Calculated properties

wurtzite polymorph of Al<sub>0.75</sub>Sc<sub>0.25</sub>N with P substituting for 4.17 of every 100 anions, relaxed lattice parameters and positions (zero stress), one Al<sub>36</sub>Sc<sub>12</sub>P<sub>2</sub>N<sub>46</sub> SQS, no configurational averaging by r2SCAN+rVV10 → Al effective coordination number 3.9, average bond length l<sub>av</sub> of Al 1.905 angstrom, Sc effective coordination number 3.9, average bond length l<sub>av</sub> of Sc 2.092 angstrom, N effective coordination number 3.8, average bond length l<sub>av</sub> of N 1.933 angstrom
Zn and Ti co-doped wurtzite AlN (8.33% and 8.33% of cation sites, respectively), (0001) growth plane, +2% biaxial strain, disorder represented by a single quasi-random Al<sub>40</sub>Zn<sub>4</sub>Ti<sub>4</sub>N<sub>48</sub> supercell by r2SCAN+rVV10 → Al effective coordination number 4.0, average bond length l<sub>av</sub> of Al 1.907 angstrom, Zn effective coordination number 4.0, average bond length l<sub>av</sub> of Zn 2.049 angstrom, Ti effective coordination number 3.9, average bond length l<sub>av</sub> of Ti 1.939 angstrom
rocksalt-structured Al<sub>0.83</sub>Sc<sub>0.17</sub>N with substitutional Lu at a cation fraction of 8.33%, relaxed lattice parameters and positions (zero stress), one Al<sub>36</sub>Sc<sub>8</sub>Lu<sub>4</sub>N<sub>48</sub> SQS, no configurational averaging by r2SCAN+rVV10 → Al effective coordination number 5.8, average bond length l<sub>av</sub> of Al 2.063 angstrom, Sc effective coordination number 5.9, average bond length l<sub>av</sub> of Sc 2.158 angstrom, Lu effective coordination number 5.9, average bond length l<sub>av</sub> of Lu 2.213 angstrom
P42/nmc-phase Hf<sub>0.5</sub>Zr<sub>0.5</sub>O<sub>2</sub> whose cation sites are 6.25% Al and whose O sites are 1.56% vacant, the vacancies compensating the dopant, in-plane lattice fixed to the polar phase's (111) plane at +1% biaxial strain, most stable orientation of this phase, one Hf<sub>15</sub>Zr<sub>15</sub>Al<sub>2</sub>O<sub>63</sub> special quasirandom structure by r2SCAN+rVV10 (remark: the tetragonal cell is distorted, and is tetragonal only on average) → Al effective coordination number 4.2, average bond length l<sub>av</sub> of Al 1.846 angstrom, Hf effective coordination number 6.1, average bond length l<sub>av</sub> of Hf 2.107 angstrom, Zr effective coordination number 6.6, average bond length l<sub>av</sub> of Zr 2.151 angstrom
layered hexagonal (held flat) Al0.67Sc0.33N with Mg on 18.8% of the cation sites and compensating vacancies on 6.25% of the N sites, stress-free, one quasi-random Al23Sc16Mg9N45 cell by r2SCAN+rVV10 → Al effective coordination number 4.3, average bond length l<sub>av</sub> of Al 1.963 angstrom, Sc effective coordination number 4.8, average bond length l<sub>av</sub> of Sc 2.120 angstrom, Mg effective coordination number 4.0, average bond length l<sub>av</sub> of Mg 2.092 angstrom
layered hexagonal (held flat) Al0.67Sc0.33N with La on 16.7% of the cation sites, clamped to the wurtzite phase's (0001) plane at 0% biaxial strain, one quasi-random Al24Sc16La8N48 cell by r2SCAN+rVV10 → Al effective coordination number 3.5, average bond length l<sub>av</sub> of Al 1.883 angstrom, Sc effective coordination number 4.2, average bond length l<sub>av</sub> of Sc 2.091 angstrom, La effective coordination number 4.1, average bond length l<sub>av</sub> of La 2.339 angstrom
P42/nmc-phase HfO<sub>2</sub> whose cation sites are 12.5% Al and whose O sites are 3.12% vacant, the vacancies compensating the dopant, in-plane lattice fixed to the polar phase's (111) plane at 0% biaxial strain, most stable orientation of this phase, one Hf<sub>28</sub>Al<sub>4</sub>O<sub>62</sub> special quasirandom structure by r2SCAN+rVV10 (remark: the tetragonal cell is distorted, and is tetragonal only on average) → Al effective coordination number 4.4, average bond length l<sub>av</sub> of Al 1.820 angstrom, Hf effective coordination number 6.5, average bond length l<sub>av</sub> of Hf 2.127 angstrom, O effective coordination number 3.1, average bond length l<sub>av</sub> of O 2.079 angstrom
zinc blende Al0.67Sc0.33N with Lu on 4.17% of the cation sites, stress-free, one quasi-random Al30Sc16Lu2N48 cell by r2SCAN+rVV10 → Al effective coordination number 4.0, average bond length l<sub>av</sub> of Al 1.915 angstrom, Sc effective coordination number 4.0, average bond length l<sub>av</sub> of Sc 2.076 angstrom, Lu effective coordination number 4.0, average bond length l<sub>av</sub> of Lu 2.144 angstrom
wurtzite Al0.75Sc0.25N with Be on 12.5% of the cation sites and compensating vacancies on 4.17% of the N sites, stress-free, one quasi-random Al30Sc12Be6N46 cell by r2SCAN+rVV10 → Al effective coordination number 3.9, average bond length l<sub>av</sub> of Al 1.893 angstrom, Be effective coordination number 3.2, average bond length l<sub>av</sub> of Be 1.736 angstrom, Sc effective coordination number 3.9, average bond length l<sub>av</sub> of Sc 2.076 angstrom
wurtzite-type Al<sub>0.67</sub>Sc<sub>0.33</sub>N with yttrium substituted on 16.7% of the cation sites, (0001) growth plane, -2% biaxial strain, disorder represented by a single quasi-random Al<sub>24</sub>Sc<sub>16</sub>Y<sub>8</sub>N<sub>48</sub> supercell by r2SCAN+rVV10 → Al effective coordination number 4.0, average bond length l<sub>av</sub> of Al 1.909 angstrom, Sc effective coordination number 4.0, average bond length l<sub>av</sub> of Sc 2.085 angstrom, Y effective coordination number 4.0, average bond length l<sub>av</sub> of Y 2.213 angstrom
hafnium-doped zinc blende Al<sub>0.75</sub>Sc<sub>0.25</sub>N, 18.8% of cation sites, with vacancy compensation on 6.25% of cation sites, relaxed lattice parameters and positions (zero stress), one Al<sub>24</sub>Sc<sub>12</sub>Hf<sub>9</sub>N<sub>48</sub> SQS, no configurational averaging by r2SCAN+rVV10 → Al effective coordination number 4.0, average bond length l<sub>av</sub> of Al 1.908 angstrom, Sc effective coordination number 4.1, average bond length l<sub>av</sub> of Sc 2.109 angstrom, Hf effective coordination number 4.0, average bond length l<sub>av</sub> of Hf 2.047 angstrom
P42/nmc Hf<sub>0.5</sub>Zr<sub>0.5</sub>O<sub>2</sub> containing 12.5 cation% Al, 6.25 cation% Ge and compensating vacancies on 3.12% of O sites, relaxed lattice parameters and positions (zero stress), one Hf<sub>13</sub>Zr<sub>13</sub>Al<sub>4</sub>Ge<sub>2</sub>O<sub>62</sub> SQS, no configurational averaging by r2SCAN+rVV10 (remark: the tetragonal cell is distorted, and is tetragonal only on average) → Al effective coordination number 4.7, average bond length l<sub>av</sub> of Al 1.847 angstrom, Hf effective coordination number 6.6, average bond length l<sub>av</sub> of Hf 2.131 angstrom, Zr effective coordination number 6.4, average bond length l<sub>av</sub> of Zr 2.137 angstrom
Mg and Hf co-doped wurtzite AlN (8.33% and 8.33% of cation sites, respectively), (0001) growth plane, 0% biaxial strain, disorder represented by a single quasi-random Al<sub>40</sub>Mg<sub>4</sub>Hf<sub>4</sub>N<sub>48</sub> supercell by r2SCAN+rVV10 → Al effective coordination number 4.0, average bond length l<sub>av</sub> of Al 1.896 angstrom, Mg effective coordination number 4.0, average bond length l<sub>av</sub> of Mg 2.053 angstrom, Hf effective coordination number 4.0, average bond length l<sub>av</sub> of Hf 2.038 angstrom
tetragonal (P42/nmc) ZrO<sub>2</sub> co-doped with 6.25 at.% Al and 6.25 at.% Ta (cation basis), in-plane lattice fixed to the polar phase's (001) plane at +2% biaxial strain, most stable orientation of this phase, one Zr<sub>28</sub>Al<sub>2</sub>Ta<sub>2</sub>O<sub>64</sub> special quasirandom structure by r2SCAN+rVV10 (remark: the tetragonal cell is distorted, and is tetragonal only on average) → Al effective coordination number 4.0, average bond length l<sub>av</sub> of Al 1.809 angstrom, Zr effective coordination number 6.0, average bond length l<sub>av</sub> of Zr 2.128 angstrom, Ta effective coordination number 5.7, average bond length l<sub>av</sub> of Ta 1.997 angstrom
layered hexagonal (held flat) AlN with Sc on 25% of the cation sites, clamped to the wurtzite phase's (0001) plane at +3% biaxial strain, one quasi-random Al36Sc12N48 cell by r2SCAN+rVV10 → Al effective coordination number 4.2, average bond length l<sub>av</sub> of Al 1.924 angstrom, Sc effective coordination number 4.7, average bond length l<sub>av</sub> of Sc 2.079 angstrom, N effective coordination number 4.2, average bond length l<sub>av</sub> of N 1.956 angstrom
wurtzite-type AlN with yttrium substituted on 16.7% of the cation sites, (0001) growth plane, +3% biaxial strain, disorder represented by a single quasi-random Al<sub>40</sub>Y<sub>8</sub>N<sub>48</sub> supercell by r2SCAN+rVV10 → Al effective coordination number 3.9, average bond length l<sub>av</sub> of Al 1.932 angstrom, Y effective coordination number 4.2, average bond length l<sub>av</sub> of Y 2.246 angstrom, N effective coordination number 3.7, average bond length l<sub>av</sub> of N 1.951 angstrom